Simulation summary

Mg6GaGe2 (space group Immm) was studied in GGA-PBEsol, where its ρ equals 3.06 g cm⁻³, its signed distance to the hull of all other phases (positive above) equals 37 meV per atom and its DOS at EF equals 0.27 per eV per atom. Within optB86b-vdW, strontium calcium silicide (SrCaSi) (space group Pnma, orthorhombic) is found to have a ρ of 2.93 g cm⁻³ and a signed distance to the hull of all other phases (positive above) of -18 meV per atom. lanthanum telluride (LaTe2) (space group Pma2, orthorhombic) was studied in r2SCAN+rVV10, where its ρ equals 6.81 g cm⁻³, its signed distance to the hull of all other phases (positive above) equals -11 meV per atom, its E_coh per atom equals 4.72 eV/atom and its DOS at EF equals 0.09 per eV per atom. Experimentally, LaTe2 (Fe2As structure, P4/nmm) has a density of 6.82 g/cm³. Within r2SCAN+U, silver copper iron oxide (Ag2CuFeO4) (space group P2/m, monoclinic) is found to have a ρ of 6.85 g cm⁻³ and a signed distance to the hull of all other phases (positive above) of 20 meV per atom. Within r²SCAN, Zn3CrN4 (space group Pmn21) is found to have a ρ of 5.60 g cm⁻³, a signed distance to the hull of all other phases (positive above) of -36 meV per atom and an E_coh per atom of 3.65 eV/atom. tantalum niobium boride (TaNb2B2) (space group P4/mbm, tetragonal) was studied in r²SCAN, where its ρ equals 10.18 g cm⁻³, its signed distance to the hull of all other phases (positive above) equals -4 meV per atom, its E_coh per atom equals 7.37 eV/atom and its DOS at EF equals 0.26 per eV per atom. Within r²SCAN, Ba4SnO6 (space group R-3c) is found to have a ρ of 6.36 g cm⁻³, a signed distance to the hull of all other phases (positive above) of 32 meV per atom and an E_coh per atom of 5.22 eV/atom. Within r²SCAN, Ca2InPN4 (space group Pmn21) is found to have a ρ of 4.09 g cm⁻³, a signed distance to the hull of all other phases (positive above) of 158 meV per atom and an E_coh per atom of 4.50 eV/atom.